DFT results

formula & space group & system & functional & result & experimental value \\
\hline
cubic BN & Pm$\bar{3}$n, #223 & - & GW (G₀W₀@r²SCAN) & computed band gap 4.3 eV & BN (h-BN, P63/mmc): band gap = 6.1 eV \\
BeB2C2 & Pmmn & - & MPB, on r²SCAN with the gap of HSE06 & least pitch of two waveguides at 1550 nm 1290 nm & - \\
monoclinic O$_{5}$SiW & C2/c, #15 & - & r²SCANh & energy of formation -2.5 eV per atom & - \\
monoclinic Ca$_{7}$O$_{12}$Pd$_{3}$(1 0 $\bar{1}$) & C2, #5 & - & r2SCAN & surface energy 1.3 J/m² & - \\
rock-salt MgS & - & - & HSE06 & computed least direct gap 4.86 eV; density 2.67 g/cm³; energy above competing phases -801 meV/atom & density = 2.68 g/cm³ (pycnometry) \\
HfTaC2 & R-3m & - & r2SCAN & resistivity at 300 K of a square wire 8 nm wide in r2SCAN 29.9 μΩ cm & - \\
π-SeSn & P2$_{1}$3, #198 & - & PBEsol & density 6.26 g/cm³; energy above competing phases 20 meV/atom & SeSn (orthorhombic, Pnma): density = 6.179 g/cm³ (300 K) \\
silver copper tantalum telluride Ag₂CuTaTe₄ & P-42m & - & HSE06 & net moment 0.0 μB per atom & - \\
cubic LaLiMg$_{2}$(1 0 0) & F$\bar{4}$3m, #216 & - & r2SCAN & surface energy 0.8 J/m² & - \\
C15 Cr$_{2}$Ta(3 3 1) & - & spin polarisation off & LDA & surface energy 3.8 J/m² & - \\
orthorhombic AlO$_{4}$Ta & Pbcn, #60 & - & r2SCAN & net moment 0.0 μB per atom & - \\
hexagonal KMo$_{3}$Se$_{3}$ & P6$_{3}$/m, #176 & - & r²SCAN, for the best-conducting or the mean polarisation & photon energy at which transitions between bands give an ε2 of 1 for the best-conducting or the mean polarisation 1.94 eV; energy of the lowest plasmon for the best-conducting or the mean polarisation 0.79 eV & - \\